Computed values

tetragonal Ag2InAlTe4 in I-4 by PET-OMat-S+D3(BJ) (machine-learned potential) => minimum optical phonon frequency ω_min at the Γ point (imaginary modes negative) 22.11 cm^-1, Tr(κ_L)/3 at 300 K 1.092 W/(m K), phonon thermal conductivity κ_ph in the plane normal to c at 300 K 1.150 W/(m K), lattice thermal conductivity parallel to c (300 K) 0.977 W/(m K), κ_l,avg (300 K, no isotope scattering) 1.095 W/(m K)
BaMg2SeS2 in Immm, +1.5% uniaxial strain along [001] by DFT-r2SCAN => minimum optical phonon frequency ω_min at the Γ point (imaginary modes negative) 52.44 cm^-1, mean clamped-ion dielectric constant 4.822, direction-averaged n(0) 2.196
Rb2MgGeTe4 in I-42m, +0.8% biaxial strain in the (100) plane by DFT-r2SCAN => minimum optical phonon frequency ω_min at the Γ point (imaginary modes negative) 47.26 cm^-1
CoNi3Pt2 in P3m1 by EAM (force field) => minimum optical phonon frequency ω_min at the Γ point (imaginary modes negative) 51.10 cm^-1
orthorhombic Nb6TaAl in Cmmm by DFT-PBEsol => minimum optical phonon frequency ω_min at the Γ point (imaginary modes negative) 106.3 cm^-1, electron-phonon coupling strength λ 0.867, electronic MFP λ_e (T = 300 K) 2.455 nm
monoclinic BeCd4Se2Te3 in Cm by SevenNet-l3i5 (machine-learned potential) => minimum optical phonon frequency ω_min at the Γ point (imaginary modes negative) 28.26 cm^-1
cubic Ga2O3 in Ia-3, P = 1.5 GPa by DFT-PBEsol => minimum optical phonon frequency ω_min at the Γ point (imaginary modes negative) 140.5 cm^-1, mean clamped-ion dielectric constant 4.302, direction-averaged n(0) 2.074, birefringence Δn (n_e − n_o) 0.000 [expt.: Ga2O3 (C2/m) at ambient pressure: refractive index 1.92 (at 589 nm); Ga2O3 (β, C2/m) at ambient pressure: electronic permittivity 3.57]
tetragonal ScHfZn4 in P4/mmm by DFT-HSE06 => minimum optical phonon frequency ω_min at the Γ point (imaginary modes negative) 84.31 cm^-1